Compound, Symmetry, Theory, Density of states within about 0.4 eV of the Fermi level [states/eV per atom], Spin polarisation near the Fermi level [%], Largest spin moment on one atom [μB]
Ni3PdPt2Fe2, P4mm, SOGGA, 0.981, -56.62, 3.093